Formula, Symmetry, Functional, States at the Fermi level [per eV per atom]
As1 Au2 Ca3, P-3m1, r²SCAN, 0.40